First-principles data

The etch step (*Ge)(*Si)SiF2 + HF(g) + H2O(g) → (*Si)SiF3 + *GeH + H2O(g) (HF breaking the Si-Ge back bond, with H2O as the proton's relay; once the site has reacted with 1 HF) on Si0.5Ge0.5(100)-(2×1), with one H on each dimer atom (at a site where one Si atom starts bonded to F at 1.60, F at 1.60, Si at 2.35, Ge at 2.38 Å, 1.22 nm² cell) was studied in transition-state theory on ωB97M-V//r2SCAN+rVV10 with a CCSD(T) cluster correction (remark: r2SCAN+rVV10 missed its lab check on barriers; a lower path may exist; one random arrangement of the alloy), where its log10 k_ads→TS (s⁻¹) at 25 °C, adsorbed state as reactant equals -11.0, its log10 k_ads→TS (s⁻¹) at 250 °C, adsorbed state as reactant equals -1.6 and its log10 k_ads→TS (s⁻¹) at 600 °C, adsorbed state as reactant equals 3.4. Within transition-state theory on r2SCAN+rVV10, the reaction GeH3* → GeH2* + H* (decomposition of an adsorbed fragment; the group's H moves to a surface Si atom that is two bonds from its site, and its Ge atom bonds to a surface Si atom that is bonded to its site) at the two atoms of one dimer (Si-GeH3 and Si-H) on otherwise clean Si(001) surface in its 2×1 reconstruction under −3.0% in-plane strain (2.22 nm² supercell) (remark: this method missed its lab check on barriers; a bare dimer is flat rather than buckled in some state; a state with two lone dangling bonds may have a lower, spin-polarized form) is found to have a common logarithm of the reaction rate constant over the barrier (s⁻¹) at T = 400 °C of 8.0, a common logarithm of the reaction rate constant over the barrier (s⁻¹) at T = 600 °C of 9.1, a common logarithm of the reaction rate constant over the barrier (s⁻¹) at T = 800 °C of 9.8 and a common logarithm of the reaction rate constant over the barrier (s⁻¹) at T = 1000 °C of 10.3. The etch step (*NH)(*O)2SiF + HF(g) + HF(g) → (*O)2SiF2···*NH2 + HF(g) (HF adding across the Si-N back bond, with a second HF as the proton's relay; NH in place of one of the site's O neighbours) on OH-covered SiO2 (101) surface (α-cristobalite model) with 4.9 (Si-O)3Si-OH groups per nm² (1.63 nm² supercell) was studied in transition-state theory on ωB97M-V//r2SCAN+rVV10 with a CCSD(T) cluster correction (remark: r2SCAN+rVV10 missed its lab check on barriers; the products lie above the transition state), where its log10 k_ads→TS (s⁻¹) at 25 °C, adsorbed state as reactant equals 0.4, its log10 k_ads→TS (s⁻¹) at 250 °C, adsorbed state as reactant equals 5.3 and its log10 k_ads→TS (s⁻¹) at 600 °C, adsorbed state as reactant equals 7.8. Within transition-state theory on r2SCAN+rVV10, the reaction N-Si(SiCl3)Cl2* + NH3 → N-Si(SiCl3)Cl(NH2)* + HCl (co-reactant's ligand exchange; following N-H* + Si2Cl6 → N-Si(SiCl3)Cl2* + HCl; the grafted Si is bonded to one NH of the surface; SiCl3 = trichlorosilyl) on β-Si3N4(0001) surface with 6.0 NH2/nm² and 6.0 NH/nm² (1.50 nm² supercell) (remark: this method missed its lab check on barriers; the products lie above the transition state; the saddle may be that of another motion) is found to have a log10 k_ads→TS (k in s⁻¹) at 300 °C of 8.6 and a log10 k_ads→TS (k in s⁻¹) at 400 °C of 9.5. Within transition-state theory on rev-vdW-DF2//r2SCAN+rVV10, the reaction O-AlMeCl* + H2O → O-AlCl(OH)* + CH4 (co-reactant's ligand exchange; following O-H* + AlMe2Cl → O-AlMeCl* + CH4; the grafted Al is bonded to one O and two OH of the surface) on hydroxylated α-Al2O3(0001), with 15.3 bridging OH per nm² (1.37 nm² cell) (remark: r2SCAN+rVV10 missed its lab check on barriers) is found to have a log10 k_ads→TS (k in s⁻¹) at 300 °C of 6.8 and a log10 k_ads→TS (k in s⁻¹) at 400 °C of 7.5. Within transition-state theory on HSE06-D3(BJ)//r2SCAN+rVV10, the reaction Mg(C5H5)2(g) + NH2* → NH(MgC5H5)* + C5H6(g) (exchange with a surface group; the two bonds swap partners) at a surface In atom on otherwise clean InN(10-10) (a neighbouring N bears H, 1.61 nm² cell) (remark: not checked against measurements; a higher saddle may lie on the way; a lower path may exist; the saddle covers only a later part of the step; the surface rearranged as it relaxed) is found to have a log10 k (s⁻¹) for barrier crossing from the initial state of the path, 400 °C of -5.4, a log10 k (s⁻¹) for barrier crossing from the initial state of the path, 550 °C of -2.0 and a log10 k (s⁻¹) for barrier crossing from the initial state of the path, 700 °C of 0.4. The etch step PF3(g) → F (on 1 Hf) + PF2 (on 1 O) (PF3 breaking its P-F bond) on adsorbate-free amorphous HfO2 (1.19 nm² supercell) was studied in transition-state theory on ωB97M-V//r2SCAN+rVV10 (remark: not checked against measurements; a lower path may exist; one patch of a glass that a learned potential made), where its log10 k_ads→TS (s⁻¹) at 25 °C, adsorbed state as reactant equals 10.0, its log10 k_ads→TS (s⁻¹) at 250 °C, adsorbed state as reactant equals 11.0 and its log10 k_ads→TS (s⁻¹) at 600 °C, adsorbed state as reactant equals 11.5.